DFT results

With TM, we obtain for sinoite (disilicon dinitride oxide) (+2.4% shear strain between [100] and [001]) a total energy per atom referenced to zero strain of 1.237 meV per atom and a shearing stress (τ) of 1.387 GPa.